First-principles data

* ZrTiNbN3 (space group I4mm), +1% biaxial strain in the (001) plane: r2SCAN+rVV10 density of states within about 0.2 eV of the Fermi level 0.431 states/eV per atom
* Heusler MnNi2Si: r2SCAN density of states within about 0.2 eV of the Fermi level 0.518 states/eV per atom, mean Fermi velocity 5.165 10⁵ m/s, spin polarisation near the Fermi level -24.76 %, largest spin moment on one atom 3.686 μB
* AuO2 (space group Fmmm, no. 69), (001)-plane biaxial strain: +3%: LDA density of states within about 0.2 eV of the Fermi level 0.904 states/eV per atom, mean Fermi velocity 2.483 10⁵ m/s, energy relative to the unstrained cell 16.34 meV/atom, mean in-plane stress, positive in tension 5.987 GPa
* K4CuCrS4 (space group I222), +2% biaxial strain in the (001) plane: PBEsol density of states within about 0.2 eV of the Fermi level 0.517 states/eV per atom, spin polarisation near the Fermi level 100 %, largest spin moment on one atom 2.602 μB, energy relative to the unstrained cell 2.428 meV/atom, mean in-plane stress, positive in tension 0.780 GPa
* fluorite-type LuH2 (space group Fm-3m), -0.75% biaxial strain in the (110) plane: PBEsol density of states within about 0.2 eV of the Fermi level 0.191 states/eV per atom, mean Fermi velocity 7.227 10⁵ m/s, energy relative to the unstrained cell 0.761 meV/atom, mean in-plane stress, positive in tension -1.635 GPa
* FePtPdNi (space group Pmmm): PBEsol density of states within about 0.2 eV of the Fermi level 0.910 states/eV per atom, mean Fermi velocity 3.148 10⁵ m/s, spin polarisation near the Fermi level -55.88 %, largest spin moment on one atom 3.123 μB
* CNTaTi (space group R3m, no. 160), pressure: 2 GPa: PBE density of states within about 0.2 eV of the Fermi level 0.318 states/eV per atom, mean Fermi velocity 7.022 10⁵ m/s
* B2 ZrRu (space group Pm-3m): LAK density of states within about 0.2 eV of the Fermi level 0.227 states/eV per atom, mean Fermi velocity 7.054 10⁵ m/s